DFT results

According to PBEsol ΔSCF on r2SCAN+rVV10 geometries, a surface W atom (bonded to 10 W, and to N of the adsorbate; 0.1 Å above the adsorbate-free surface's top heavy atom; one of 4 alike) beside the adsorbed product of the step Ti(NMe2)4 → Ti(NMe2)3* + NMe2* on clean W(110) (adsorbed at an areal density of 0.88/nm²) (remark: its lab check passed, but had no case like this; the product may have lower forms) has a core-level W 4f7/2 binding energy (from the Fermi level, calibrated to one measured line) of 31.27 eV and a core-level W 4f7/2 binding-energy shift (relative to the substrate's own line) of -0.12 eV.